{"compound": "Al6Co", "space_group": "R-3m", "method": "DFT (PBEsol)", "D(E) averaged from about 0.2 eV below to about 0.2 eV above E_F [states/eV per atom]": 0.454, "spin polarisation in the vicinity of the Fermi level [%]": -12.79, "largest atomic spin magnetic moment [μB]": 0.507}
{"compound": "CuInO6Sn2", "space_group": "R3", "method": "DFT (PBEsol)", "D(E) averaged from about 0.2 eV below to about 0.2 eV above E_F [states/eV per atom]": 0.722}
{"compound": "CoRuSc4", "space_group": "P4/mmm", "system": "biaxial ε_∥ = +1.5%, (001) plane", "method": "DFT (PBEsol)", "D(E) averaged from about 0.2 eV below to about 0.2 eV above E_F [states/eV per atom]": 0.749, "spin polarisation in the vicinity of the Fermi level [%]": -1.79, "largest atomic spin magnetic moment [μB]": 0.705, "E(ε) − E(0) [meV atom⁻¹]": 4.532, "mean in-plane stress σ_∥ (positive = tensile) [GPa]": 2.408}
{"compound": "InNTi2 MAX phase", "system": "-0.8% strain applied along the [1-100] axis", "method": "v2-sregTM", "D(E) averaged from about 0.2 eV below to about 0.2 eV above E_F [states/eV per atom]": 0.530}